Q: What does RPBE on r2SCAN geometries give for V-for-Zr substitution in amorphous Ru50Zr50 (average over sites) (remark: the same calculation in r2SCAN missed its lab check; a learned potential made the glass; only 1 site gave a value; sites were chosen for an easy hop of the host's atom)?
A: The ΔEa vs Zr self-diffusion, vacancy hop (barrier difference − binding) is 0.34 eV.